Computed values

With r²SCAN, we obtain for a Ga atom (bonded to 4 O at 1.84 to 1.88 Å) in amorphous In-Ga-Zn oxide (In:Ga:Zn = 1:2:1) (defect-free, quenched sample 1) (remark: such values missed their lab check; a learned potential made the glass) a quadrupole coupling C_Q of ⁷¹Ga of 12.8 MHz and a field-gradient asymmetry η of 0.07.
Calculations on a C atom (in a molecule with no bond to the surface; bonded to O and Ru; C-O 1.14 Å, C-Ru 1.93 Å; one of 2 alike) of intact adsorbed tricarbonyl(1,3-cyclohexadiene)ruthenium on amorphous SiO₂ with 4.1 OH groups/nm² (surface concentration Γ = 0.69 nm⁻²) with r2SCAN+rVV10 (remark: one small patch, and a learned potential made the glass; the surface is metastable, as it has a lower form) yield a height above the adsorbate-free surface's top heavy atom of 0.6 Å.
With r²SCAN, we obtain for a Ga atom (bonded to 4 O at 1.82 to 1.96 Å) in low-density a-InGaZnO₄ (ρ = 5.24 g/cm³) (undefected host, quenched structure no. 3) (remark: such values missed their lab check; a learned potential made the glass) a quadrupole coupling C_Q of ⁷¹Ga of 23.0 MHz and a field-gradient asymmetry η of 0.28.
Calculations on Al(CH₃)Cl₂* → AlCl₂* + CH₃* on Mo(110) with rev-vdW-DF2 (remark: this method missed its lab check; no saddle, as the path falls straight to the products; a reactant or product has no intact minimum; further bonds break past the saddle) yield an energy of the proposed path's top relative to the gas-phase reactant of -1.90 eV.
Calculations on an inhibitor layer of butyl(dimethylamino)dimethylsilane (bound by SiMe2(nBu)(NMe2) + H* → SiC6H15* + C2H7N) on amorphous HfO₂ with 6.7 OH/nm² (1.19 nm² periodic slab model) with HSE06-D3(BJ)//r2SCAN+rVV10 (remark: r2SCAN+rVV10 missed its lab check on layers' densities and losses; one patch of a glass that a learned potential made) yield a reaction energy per added molecule (from 0 to 0.8 per nm²) of -1.57 eV, a reaction energy per added molecule (from 0.8 to 1.7 per nm²) of -1.36 eV, a reaction energy per added molecule (from 1.7 to 2.5 per nm²) of -1.06 eV and a reaction energy per added molecule (from 2.5 to 3.3 per nm²) of -0.50 eV.
With r2SCAN+rVV10, we obtain for one Sb atom on unsupported monolayer h-BN with one missing B atom (at the site where it adsorbs) a Bader charge of Sb of 1.69 e, a Hirshfeld moment of Sb of 0.00 μB, a net spin moment of 0 μB and a shortest Sb-N distance of 2.00 Å.
With HSE06-D3(BJ)//r2SCAN+rVV10 with a ωB97M-V cluster correction, we obtain for the etch step (*Si)2(*SiF)Si• + F2(g) → (*Si)2(*SiF)SiF + F(g) (the dangling bond taking F from F2) on (2×1) Si(100) with F on every dimer atom, one each (in-plane supercell area: 1.18 nm2) (remark: not checked against measurements; other bonds change too; the path was followed in a higher electronic state) a reaction energy (from the separated reactants to the adsorbed products, before desorption) of -7.83 eV and a desorption energy of the gaseous product of 3.59 eV.
Calculations on Ta(NtBu)(NEt2)3 adsorbed on bare Ru(0001) (not dissociated, surface concentration 0.63E14 cm-2) with rev-vdW-DF2 yield a shortest bond from adsorbate Ta to surface Ru of 2.51 Å.
With r²SCAN, we obtain for cleavage through a sheet of interstitial H in the (10-10) plane of AlN in P63mc (wurtzite structure, 1.62 H per nm² or 1 per 4 primitive cells of the plane, neutral cell, cut between atomic planes 1.79 Å apart, with Al and N outermost on both sides) a rigid separation energy (rigidly separated, far apart) of 5.712 J/m².
With GGA-PBEsol, we obtain for perovskite SrTiO₃:Zr (2 Zr_Ti per 8 f.u.) (one quasi-random cell, stress-free, space group Cc) (remark: not checked against measurements) a lowest zone-center optical phonon (40-atom cell, no LO-TO splitting) of 43 cm-1 and a highest zone-center optical phonon (40-atom cell, no LO-TO splitting) of 821 cm-1.
Calculations on Bi on Se's site in free-standing monolayer 1T-PtSe2 with r2SCAN+rVV10 (remark: a lower bound, as the guest's own compounds aren't counted; not checked against measurements) yield a formation energy when neutral (Pt-rich, with Bi from solid Bi) of 0.67 eV and a formation energy when neutral (Se-rich, with Bi from solid Bi) of 1.20 eV.
Calculations on Hf₀.₅Zr₀.₅O₂ (Pca2₁) ((111) thin film, -2% epitaxial strain, one Hf₁₆Zr₁₆O₆₄ SQS supercell, lowest unconstrained path found for ferroelectric switching of 32 f.u.) with LDA (remark: not checked against measurements) yield a switching barrier of 27.0 meV per formula unit.
Calculations on WCl₆ on unpassivated CoSi₂(111), Si-Co-Si trilayer-terminated (not dissociated, surface concentration 0.91E14 cm-2) with rev-vdW-DF2 (remark: not checked against measurements; at best metastable, as a reacted form is lower in r2SCAN+rVV10) yield an adsorption energy (negative if bound) of -1.41 eV.